Simulation summary

Q: What does vdW-DF2 give for tetragonal YOBr in P4/nmm, tetragonal (on the lattice of SbOBr)?
A: The hole conductivity effective mass (directional harmonic mean) is 1.033 m0.

Q: What does PBEsol give for cubic Cu2O in Pn-3m, cubic (+2.25% shear strain between [110] and [001])?
A: The hole conductivity effective mass (directional harmonic mean) is 0.326 m0, the E_strain is 0.060 meV atom⁻¹ and the shear stress σs is 0.096 GPa.
As measured, unstrained Cu2O (Pn-3m) has a hole mass of 0.56 m_e.

Task: estimate the PBEsol result for cubic LiTaPtZn in F-43m, cubic.
Answer: hole conductivity effective mass (directional harmonic mean) 0.309 m0, Hill-averaged shear modulus GH 79.19 GPa, isotropic Young's modulus in the Voigt–Reuss–Hill (VRH) scheme 206.3 GPa, C11 223.2 GPa and C12 149.9 GPa

Task: estimate the r2SCAN result for rhombohedral Ba2LaTaO6 in R-3, rhombohedral (-1% biaxial strain in the (11-20) plane) (remark: doubtful: the cells may differ in a second way, such as a distortion that only some of them made, so their differences needn't come from the stated change).
Answer: hole conductivity effective mass (directional harmonic mean) 1.571 m0, E_strain 1.636 meV atom⁻¹ and mean in-plane stress (negative in compression) -1.775 GPa

Task: estimate the LDA result for Na4HgP2 in R-3m (+1.5% uniaxial strain along [0001], other dimensions held).
Answer: hole conductivity effective mass (directional harmonic mean) 0.651 m0

Q: What does MS2 give for wurtzite GaAs in P63mc (-3% biaxial strain in the (11-20) plane)?
A: The hole conductivity effective mass (directional harmonic mean) is 0.166 m0.
When unstrained GaAs (phase not stated) is measured, the hole mass is 0.082 m_e (smallest effective mass).

Q: What does TASK give for cubic Cs2TlAlCl6 in Fm-3m, cubic (+1.5% biaxial strain in the (111) plane)?
A: The hole conductivity effective mass (directional harmonic mean) is 1.586 m0.

Q: What does PBEsol give for trigonal Ba2SrSb2 in P-3m1, trigonal?
A: The hole conductivity effective mass (directional harmonic mean) is 0.226 m0.